Simulation summary

Formula; Space group; System; Functional; Remark; Energy relative to the P2/m order [meV/atom]
Au4SnGeSb2; #65; -; vdW-DF-C09; doubtful: it includes the strain energy of another functional's geometry; -0.150
Cs2CaSnO4; #1; -; HSE06; -; -0.297
Sc5Ga3N8; #35; -; LDA; doubtful: it includes the strain energy of another functional's geometry; -0.819
Ca2LaInS4; #74; Imma order with 46% unlike pairs; TM; doubtful: it includes the strain energy of another functional's geometry; 0.308
CoPtSe4; #13; -; HSE06; doubtful: it includes the strain energy of another functional's geometry; -0.412
La4PtSeS2; Imma; Imma order with 62% unlike pairs; r2SCAN+SOC; doubtful: it includes the strain energy of another functional's geometry; 7.194
Ga2SeS; #160; R3m order with 33% unlike pairs; r2SCAN+D3(BJ); -; 6.319
LaY2ScP4; #74; Imma order with 62% unlike pairs; PBEsol; -; 11.77
ScAgSn2Se4; #2; P-1 order; r²SCAN; -; -32.22
Mg2ZrTaN4; #74; Imma order with 46% unlike pairs; HSEsol+SOC; doubtful: it includes the strain energy of another functional's geometry; -7.031
Li2CdPbO4; #74; Imma order with 46% unlike pairs; r2SCAN0; doubtful: it includes the strain energy of another functional's geometry; 10.61
MgCdScN; #160; -; HSE06; doubtful: it includes the strain energy of another functional's geometry; -158.4
PbCdSn2Se4; Cmmm; -; r²SCAN; -; -14.92
PbSn2HgTe4; #65; -; PET-OMat-S (machine-learned potential); -; 1.903
Ba4GeTeIBr; #74; Imma order with 100% unlike pairs; vdW-DF2; -; 4.090
HfTiTe4; #13; -; r²SCAN; doubtful: it includes the strain energy of another functional's geometry; -0.750
K2CaTiSe4; #1; -; r2SCAN0; doubtful: it includes the strain energy of another functional's geometry; -23.10
MgPbSn2Te4; #65; -; r²SCAN; -; -20.11
PbSn2HgSe4; Imma; Imma order with 46% unlike pairs; HSEsol; doubtful: it includes the strain energy of another functional's geometry; -0.083
HfZrB; #12; -; r²SCAN; doubtful; -1.333
Nb2V2Pt; Pm; Pm order with 52% unlike pairs; revTPSS; doubtful: it includes the strain energy of another functional's geometry; -14.71
Rb2PbHfSe4; #1; -; B3PW91; doubtful: it includes the strain energy of another functional's geometry; -8.186
Sc4AsTeSeS; #74; Imma order with 100% unlike pairs; HSE06; doubtful: it includes the strain energy of another functional's geometry; 4.790
ZrSnPt2Se8; #1; -; OFR2; doubtful: it includes the strain energy of another functional's geometry; -18.83